Computed values

Compound & Space group & Theory & Calculated bandgap [eV] \\
\hline
PtTiF$_6$ & R$\bar{3}$, #148 & HSE06 & 3.4 \\